## Ba6CeO8 in Fm-3m
hybrid DFT (HSE06) results
calculated minimum direct band gap: 4.19 eV
calculated E_gap with SO coupling: 4.04 eV

## CaAl2Se4 in Cccm
hybrid DFT (HSE06) results
calculated minimum direct band gap: 3.99 eV
calculated E_gap with SO coupling: 3.86 eV
ρ_calc: 3.83 g/cm^3
signed distance to the hull of all other phases (positive above): -16 meV/atom

## K2NiP2 in Cmcm
r2SCANh results
calculated minimum direct band gap: 1.53 eV
ρ_calc: 2.71 g/cm^3
signed distance to the hull of all other phases (positive above): -68 meV/atom

## YBrF2 in R-3m
hybrid DFT (HSE06) results
calculated minimum direct band gap: 6.20 eV

## Ba(IO3)2 (barium iodate) in C2/c
hybrid DFT (HSE06) results
calculated minimum direct band gap: 5.18 eV
calculated E_gap with SO coupling: 5.06 eV
ρ_calc: 4.70 g/cm^3
signed distance to the hull of all other phases (positive above): -151 meV/atom
measured: density = 5.23 g/cm³ (293 K)

## Cu2CdSiSe3S in Cm
hybrid DFT (HSE06) results
calculated minimum direct band gap: 1.71 eV
calculated E_gap with SO coupling: 1.67 eV

## Mg2ZnTe3 in Cc
hybrid DFT (HSE06) results
calculated minimum direct band gap: 2.93 eV
calculated E_gap with SO coupling: 2.64 eV

## perovskite potassium magnesium fluoride
hybrid DFT (HSE06) results
calculated minimum direct band gap: 9.76 eV
ρ_calc: 3.11 g/cm^3
signed distance to the hull of all other phases (positive above): -18 meV/atom
measured: density = 3.151 g/cm³ (perovskite, single crystal, 298 K, bulk density)

## AgHg2GaS4 in I-42m
hybrid DFT (HSE06) results
calculated minimum direct band gap: 1.22 eV
calculated E_gap with SO coupling: 1.22 eV

## K4ZrO4 in P-1
hybrid DFT (HSE06) results
calculated minimum direct band gap: 4.56 eV

## Hg2BeTe3 in Cmc21
hybrid DFT (HSE06) results
calculated minimum direct band gap: 1.21 eV
calculated E_gap with SO coupling: 0.92 eV

## MgTeO4 in P2/c
hybrid DFT (HSE06) results
calculated minimum direct band gap: 3.91 eV
calculated E_gap with SO coupling: 3.80 eV
ρ_calc: 5.44 g/cm^3
signed distance to the hull of all other phases (positive above): -50 meV/atom